Calculated properties

HSE06 hybrid DFT run on GeNO2Sc in Imma finished: onset of strong absorption (10 per μm) = 4.161 eV, reflectance at 589 nm = 15.95 %, refractive index at 589 nm = 2.330, extinction coefficient at 589 nm = 0.000, refractive index at 193 nm = 2.631, extinction coefficient at 193 nm = 1.167
PET-OMat-S (machine-learned potential) run on Zr4Ni5Au3Sn4 intermetallic in P-43m finished: lowest optical phonon at the zone centre (negative if imaginary) = -42.37 cm⁻¹
r2SCAN meta-GGA run on RbCoGaF6 (rubidium cobalt gallium fluoride) in P-31m finished: density of states within about 0.4 eV of the Fermi level = 0.324 states/eV per atom, spin polarisation near the Fermi level = -85.49 %, largest spin moment on one atom = 2.818 μB, energy relative to the P312 order = 116.0 meV/atom
r2SCAN meta-GGA run on Ag5PdAl9 in R3 finished: lattice constant a = 7.517 Å, lattice constant c = 15.89 Å, density = 5.692 g/cm³, mean distance to the nearest neighbour = 2.551 Å, shortest distance from Ag to its first shell of neighbours = 2.547 Å, longest distance from Ag to its first shell of neighbours = 3.083 Å
DFT (PBEsol) run on Nb4Ni3Rh intermetallic in Pmmm (remark: without LO-TO splitting) finished: highest zone-center phonon frequency = 268 cm-1
OFR2 run on C48H20I4 in P-1 (remark: doubtful) finished: hole mass (harmonic mean over directions) = 4.582 m_e
DFT (PBEsol) run on AgAu2CaIn3Y2 in Cm finished: volume = 22.4 Å³/atom
r2SCAN meta-GGA run on GaAl2Sb3 (gallium aluminum antimonide) in P3m1, P3m1 order with 33% unlike pairs finished: calculated smallest direct gap = 0.663 eV
HSE06+D3 run on PtS6Te2 in C2/m finished: volume = 24.4 Å³/atom
r²SCAN-L run on Co4Fe4Ga4NbTa3 in P-43m, at 6 GPa finished: calculated band gap = 0.00 eV
r2SCAN meta-GGA run on AsPTa in P2/c finished: shortest distance from P to its first shell of neighbours = 2.246 Å, longest distance from P to its first shell of neighbours = 2.985 Å
DFT (PBEsol) run on NpP (neptunium phosphide) in Fm-3m finished: mean Fermi velocity = 0.949 10⁵ m/s, spin polarisation near the Fermi level = 85.86 %, shear modulus (Hill average) = 32.72 GPa, Young's modulus (Hill average) = 88.86 GPa, elastic constant C11 = 285.1 GPa, elastic constant C12 = 13.98 GPa
HSE06 hybrid DFT run on BaCaScTiO6 in F-43m finished: lowest optical phonon at the zone centre (negative if imaginary) = -112.7 cm⁻¹
DFT (PBEsol) run on Zr2Ta3NbN2 (zirconium tantalum niobium nitride) in P4mm, -1.6% biaxial strain in the (001) plane finished: density of states within about 0.2 eV of the Fermi level = 0.642 states/eV per atom, energy relative to the unstrained cell = 8.525 meV/atom, mean in-plane stress, positive in tension = -5.655 GPa
HSE06 hybrid DFT run on Mg3Pt2Sn2 intermetallic in R-3m finished: calculated band gap = 0.00 eV
GW (G0W0@r²SCAN) run on Ag7Zr6F31 (silver zirconium fluoride) in R-3, +1% uniaxial strain along [11-20] finished: calculated band gap = 5.85 eV
r2SCAN meta-GGA run on CrF6 (chromium fluoride) in R-3, at 6 GPa finished: calculated band gap = 2.11 eV
r2SCAN meta-GGA run on Mo2NiAs (molybdenum nickel arsenide) in P21/m finished: formation energy = -0.06 eV/atom
DFT (PBEsol) run on BaNiO2 (barium nickel oxide) in P3121, spins parallel finished: lattice constant a = 5.748 Å, lattice constant c = 6.620 Å, density = 5.996 g/cm³, mean distance to the nearest neighbour = 2.064 Å
HSE06+D3(BJ) run on γ-O2Se, +5.4% shear strain between [001] and [100] finished: calculated band gap = 5.08 eV
WC run on Ag2MgO4Si in I-4 (remark: doubtful) finished: hole mass (harmonic mean over directions) = 2.272 m_e
DFT (PBEsol) run on Mg2SeTe in Pmc21, Pm order with 67% unlike pairs finished: volume = 29.6 Å³/atom
rSCAN run on GeSi5 in C222, +3% biaxial strain in the (001) plane, other dimensions held finished: hole mass (harmonic mean over directions) = 0.192 m_e, energy relative to the unstrained cell = 23.83 meV/atom, mean in-plane stress, positive in tension = 5.814 GPa
OFR2 run on MgMoN2 in P63/mmc finished: calculated band gap = 0.80 eV